DFT results

NiAs-type VP [P63/mmc], (10-10) surface, 5.3 Å film
functional: GGA-PBEsol
density of states N(E) averaged over approximately E_F ± 0.2 eV: 0.968 states/eV per atom

intermetallic W5Mo [Cmmm, orthorhombic]
functional: rSCAN
density of states N(E) averaged over approximately E_F ± 0.2 eV: 0.439 states/eV per atom

intermetallic TiNbRu2 (110) surface [Fm-3m, cubic], film thickness 6.6 Å
functional: GGA-PBEsol
density of states N(E) averaged over approximately E_F ± 0.2 eV: 0.690 states/eV per atom

InC (indium carbide) [P6_3/mmc, hexagonal], (0001) surface plane, film thickness 12.5 Å
functional: GGA-PBEsol
density of states N(E) averaged over approximately E_F ± 0.2 eV: 0.345 states/eV per atom

ε-Ti2N [P42/mnm], (001) surface, 9.1 Å film
functional: r²SCAN
density of states N(E) averaged over approximately E_F ± 0.2 eV: 0.826 states/eV per atom

VSi2 (vanadium silicide), (0001)-oriented film, approx. thickness 8 Å, Cr instead of the outermost V
functional: LDA
density of states N(E) averaged over approximately E_F ± 0.2 eV: 0.730 states/eV per atom

PdCd3 [Pm-3m], (111) surface, 4.8 Å film
functional: GGA-PBE
remark: doubtful
density of states N(E) averaged over approximately E_F ± 0.2 eV: 0.349 states/eV per atom

ZrTiSiGe (010) surface [P2_1/m, monoclinic], film thickness 7.4 Å
functional: GGA-PBE
density of states N(E) averaged over approximately E_F ± 0.2 eV: 0.637 states/eV per atom

TiMoN2 (titanium molybdenum nitride) [P-3m1, trigonal], (10-10) surface plane, film thickness 9.8 Å
functional: BLYP
density of states N(E) averaged over approximately E_F ± 0.2 eV: 0.471 states/eV per atom

PdNiGeSi [Pmc21], (010) surface, 11.9 Å film
functional: GGA-PBE
density of states N(E) averaged over approximately E_F ± 0.2 eV: 0.453 states/eV per atom

CsCl-type MgPd [Pm-3m], (110) surface, 6.8 Å film
functional: GGA-PBE
density of states N(E) averaged over approximately E_F ± 0.2 eV: 0.393 states/eV per atom

CuSe2 (copper selenide) [Pnnm, orthorhombic], (100) surface plane, film thickness 12.4 Å
functional: PBE+D3(BJ)
density of states N(E) averaged over approximately E_F ± 0.2 eV: 0.482 states/eV per atom